Computed values

crystal, functional, remark, result
ZrTe2(0001) (P-3m1) deposited on TlF(001) (Pbcm), r2SCAN+rVV10, this method failed a lab check: work of separation, work of separation 0.273 J/m²
Ho2O2Se(01-11) (P-3m1) deposited on SrMg2Sb2(10-11) (P-3m1), r2SCAN+rVV10, -, work of separation 0.676 J/m²; shortest distance across 1.98 Å; interface dipole 0.109 eV
PtSi(100) (Pnma) deposited on Zr3GeO8(101) (I-42m), r2SCAN+rVV10, this method failed a lab check: work of separation, work of separation 2.31 J/m²
P6/mmm HfB2(11-20) on I4/mcm KN3(112), r2SCAN+rVV10, this method failed a lab check: work of separation, work of separation 1.57 J/m²
Bi2GeTe4(0001) (R-3m) deposited on Si3N4(10-10) (P31c), r2SCAN+rVV10, -, work of separation 0.774 J/m²; shortest distance across 2.14 Å; interface dipole -0.114 eV
"Ba2OTe(001) (P4/nmm) deposited on Rb2SnCl6(111) (Fm-3m), fit 2", r2SCAN+rVV10, -, work of separation 0.248 J/m²; shortest distance across 3.42 Å; interface dipole -0.0512 eV
Cs2HgO2(001) (I4/mmm) deposited on InP(110) (F-43m), r2SCAN+rVV10, -, work of separation 0.178 J/m²; shortest distance across 3.76 Å; interface dipole -1.30 eV
GaN(10-10) (P63mc) deposited on Cu3PSe4(110) (Pmn21), r2SCAN+rVV10, -, work of separation 0.886 J/m²; shortest distance across 1.90 Å; interface dipole -0.0930 eV
InS(101) (Pnnm) deposited on Cu2ZnSiTe4(103) (I-42m), r2SCAN+rVV10, -, work of separation 0.495 J/m²; shortest distance across 2.20 Å; interface dipole 0.143 eV
Fm-3m Al(111) on P63/mmc V2GaC(0001), r2SCAN+rVV10, -, work of separation 3.98 J/m²; shortest distance across 2.50 Å; contact potential -0.766 eV
MoB2(10-14) (R-3m) deposited on TiSi2(111) (Fddd), r2SCAN+rVV10, -, work of separation 2.73 J/m²; shortest distance across 2.02 Å; contact potential 0.333 eV
La(0001) (P63/mmc) deposited on CaH2(011) (Pnma), r2SCAN+rVV10, this method failed a lab check: work of separation, work of separation 1.15 J/m²
Pd3S(001) (Cmcm) deposited on YB12(110) (Fm-3m), r2SCAN+rVV10, -, work of separation 3.16 J/m²; shortest distance across 2.16 Å; contact potential 1.08 eV
"BeAl2O4(010) (Pnma) deposited on LiI(110) (Fm-3m), fit 2", r2SCAN+rVV10, -, work of separation 0.777 J/m²; shortest distance across 1.80 Å; interface dipole -0.260 eV
TiSi2(010) (Fddd) deposited on AlGaN2(100) (Pmc21) [wurtzite (11-20)], r2SCAN+rVV10, this method failed a lab check: work of separation, work of separation 2.46 J/m²
K3Sb(0001) (P63/mmc) deposited on Cu2O(111) (Pn-3m), r2SCAN+rVV10, -, work of separation 1.17 J/m²; shortest distance across 2.49 Å; interface dipole -3.03 eV
SrZnF4(101) (I41/a) deposited on Al2O3(01-12) (R-3c), r2SCAN+rVV10, -, work of separation 1.80 J/m²; shortest distance across 1.81 Å; interface dipole -0.512 eV
film of Cu(111) on HfO2(001) (tetragonal zirconia type), r2SCAN+rVV10, this method failed a lab check: a work of adhesion's change between two substrates, work of separation 0.850 J/m²; work of adhesion (at most twice the metal's surface energy) 0.854 J/m²; contact angle 123 degrees
"Bi4Si3O12(100) (I-43d) deposited on SiO2(110) (I-42d), fit 2", r2SCAN+rVV10, -, work of separation 0.950 J/m²; shortest distance across 1.61 Å; interface dipole -0.238 eV
InN(11-20) (P63mc) deposited on FeSe2(101) (Pnnm), r2SCAN+rVV10, -, work of separation 1.21 J/m²; shortest distance across 2.33 Å; interface dipole -0.291 eV
BaNiO3(11-20) (P63/mmc) deposited on NaMgAs(001) (P4/nmm), r2SCAN+rVV10, -, work of separation 0.843 J/m²; shortest distance across 2.29 Å; interface dipole 1.33 eV
MgTiO3(01-12) (R-3) deposited on TaON(100) (P21/c), r2SCAN+rVV10, -, work of separation 2.73 J/m²; shortest distance across 1.87 Å; interface dipole -1.97 eV
"BaMg2As2(0001) (P-3m1) deposited on Te2O5(001) (P21), fit 3", r2SCAN+rVV10, -, work of separation 0.807 J/m²; shortest distance across 1.94 Å; interface dipole -0.837 eV
TaSi2(0001) (P6422) deposited on CoSn2(100) (I4/mcm), r2SCAN+rVV10, -, work of separation 1.89 J/m²; shortest distance across 2.66 Å; contact potential -0.191 eV
Fm-3m NdSb(100) on P63/mmc Ru2B3(10-12), r2SCAN+rVV10, -, work of separation 2.38 J/m²; shortest distance across 2.38 Å; contact potential -1.05 eV
Ho(10-11) (P63/mmc) deposited on AgCd2GaS4(100) (Pmn21), r2SCAN+rVV10, this method failed a lab check: work of separation, work of separation 3.71 J/m²
"Au(111) (Fm-3m) deposited on CuGaO2(11-20) (R-3m), fit 3", r2SCAN+rVV10, this method failed a lab check: work of separation, work of separation 1.25 J/m²
Ta2Si(101) (I4/mcm) deposited on TiN(100) (Fm-3m), r2SCAN+rVV10, -, work of separation 2.76 J/m²; shortest distance across 2.08 Å; contact potential 1.22 eV
Nb2GaC(0001) (P63/mmc) deposited on RbErS2(0001) (R-3m), r2SCAN+rVV10, this method failed a lab check: work of separation, work of separation 0.366 J/m²
Fm-3m Co2MnGe(110) on Fm-3m Au(110), r2SCAN+rVV10, -, work of separation 2.91 J/m²; shortest distance across 2.60 Å; contact potential -0.364 eV
"Mg(10-10) (P63/mmc) deposited on Cu3PSe4(010) (Pmn21), fit 2", r2SCAN+rVV10, this method failed a lab check: work of separation, work of separation 1.50 J/m²
ScAs(100) (Fm-3m) deposited on VIr3(100) (Pm-3m), r2SCAN+rVV10, -, work of separation 3.81 J/m²; shortest distance across 2.56 Å; contact potential -0.886 eV